1. Na₂ZnSnS₄(100) surface (I-4, no. 82): r2SCAN (remark: on (100), next to S and Zn) dissociation barrier of adsorbed H₂ (r2SCAN) 1.23 eV, DFT-r2SCAN reaction barrier for H₂ dissociation starting from the free molecule and clean surface 1.133 eV, r2SCAN transition-state energy for H₂ dissociation 1.13 eV
2. Ba₂BiF₂(103) surface (I4/mmm, no. 139): r2SCAN (remark: on (103), next to Ba and Bi) dissociation barrier of adsorbed H₂ (r2SCAN) 0.49 eV, DFT-r2SCAN reaction barrier for H₂ dissociation starting from the free molecule and clean surface 0.403 eV, r2SCAN transition-state energy for H₂ dissociation 0.40 eV
3. Zr₅CuSb₃(10-10) surface (P6₃/mcm, no. 193): r2SCAN (remark: on (10−10), next to Zr) dissociation barrier of adsorbed H₂ (r2SCAN) 0.07 eV, r2SCAN dissociative adsorption energy of H₂ (adjacent fragments) -1.17 eV, r2SCAN transition-state energy for H₂ dissociation -0.25 eV
4. CaCdGe(11-21) surface (P-62m, no. 189): r2SCAN (remark: on the CaGe side of (11−21), next to Ca and Ge) dissociation barrier of adsorbed H₂ (r2SCAN) 0.23 eV, DFT-r2SCAN reaction barrier for H₂ dissociation starting from the free molecule and clean surface 0.115 eV, r2SCAN transition-state energy for H₂ dissociation 0.12 eV
5. ZrGe(010) surface (Cmcm, no. 63): r2SCAN (remark: on (010), next to Ge and Zr) dissociation barrier of adsorbed H₂ (r2SCAN) 0.99 eV, DFT-r2SCAN reaction barrier for H₂ dissociation starting from the free molecule and clean surface 0.677 eV, r2SCAN dissociative adsorption energy of H₂ (adjacent fragments) 0.55 eV, r2SCAN transition-state energy for H₂ dissociation 0.68 eV
6. ScMoO₂(001) surface (P2/c, no. 13): r2SCAN (remark: on (001), next to Mo) dissociation barrier of adsorbed H₂ (r2SCAN) 0.91 eV, DFT-r2SCAN reaction barrier for H₂ dissociation starting from the free molecule and clean surface 0.809 eV, r2SCAN dissociative adsorption energy of H₂ (adjacent fragments) 0.14 eV, r2SCAN transition-state energy for H₂ dissociation 0.81 eV
7. TaMnSi(131) surface (P-62m, no. 189): r2SCAN (remark: on the MnSi side of (131), nearest to Ta) dissociation barrier of adsorbed H₂ (r2SCAN) 0.01 eV, r2SCAN transition-state energy for H₂ dissociation -0.68 eV
8. LaGeBi(130) surface (Cmcm, no. 63): r2SCAN (remark: on (130), next to Ge and La) dissociation barrier of adsorbed H₂ (r2SCAN) 0.18 eV, r2SCAN dissociative adsorption energy of H₂ (adjacent fragments) -0.42 eV, r2SCAN transition-state energy for H₂ dissociation -0.03 eV
9. ErAgAs₂(102) surface (P4/nmm, no. 129): r2SCAN (remark: on (102), nearest to As and Er) dissociation barrier of adsorbed H₂ (r2SCAN) 0.71 eV, DFT-r2SCAN reaction barrier for H₂ dissociation starting from the free molecule and clean surface 0.528 eV, r2SCAN dissociative adsorption energy of H₂ (adjacent fragments) 0.41 eV, r2SCAN transition-state energy for H₂ dissociation 0.53 eV
10. MgIrO4 (P2/c), (010) surface: r2SCAN (remark: on (010), nearest to O) dissociation barrier of adsorbed H₂ (r2SCAN) 0.78 eV
11. MoMn₂B₄(112) surface (Immm, no. 71): r2SCAN (remark: on (112), next to B and Mn) dissociation barrier of adsorbed H₂ (r2SCAN) 0.37 eV, DFT-r2SCAN reaction barrier for H₂ dissociation starting from the free molecule and clean surface 0.24 eV, r2SCAN transition-state energy for H₂ dissociation 0.24 eV
12. CaGaN (P4/nmm), (110) surface: r2SCAN (remark: on (110), next to Ca and N) dissociation barrier of adsorbed H₂ (r2SCAN) 0.52 eV, DFT-r2SCAN reaction barrier for H₂ dissociation starting from the free molecule and clean surface 0.446 eV, r2SCAN dissociative adsorption energy of H₂ (adjacent fragments) 0.32 eV, r2SCAN transition-state energy for H₂ dissociation 0.45 eV
13. Ba₂Cu₂Al(0001) surface (R-3m, no. 166): r2SCAN (remark: on (0001), next to Ba) dissociation barrier of adsorbed H₂ (r2SCAN) 0.12 eV, DFT-r2SCAN reaction barrier for H₂ dissociation starting from the free molecule and clean surface 0.05 eV, r2SCAN dissociative adsorption energy of H₂ (adjacent fragments) -1.28 eV, r2SCAN transition-state energy for H₂ dissociation 0.05 eV
14. Sc2Ni3P4 (P-4m2), (103) surface: r2SCAN (remark: on the NiP side of (103), next to Sc) dissociation barrier of adsorbed H₂ (r2SCAN) 0.36 eV, DFT-r2SCAN reaction barrier for H₂ dissociation starting from the free molecule and clean surface 0.05 eV, r2SCAN transition-state energy for H₂ dissociation 0.05 eV
15. Y₃GaN(100) surface (Pm-3m, no. 221): r2SCAN (remark: on the Y2N side of (100), next to Y) dissociation barrier of adsorbed H₂ (r2SCAN) 0.22 eV, r2SCAN dissociative adsorption energy of H₂ (adjacent fragments) -2.37 eV, r2SCAN transition-state energy for H₂ dissociation -0.07 eV
16. Sc₉Sb₅O₅(100) surface (P4/n, no. 85): r2SCAN (remark: on (100), next to Sc) dissociation barrier of adsorbed H₂ (r2SCAN) 0.20 eV, r2SCAN transition-state energy for H₂ dissociation -0.03 eV, r2SCAN dissociative adsorption energy of H₂ (adjacent fragments) -0.90 eV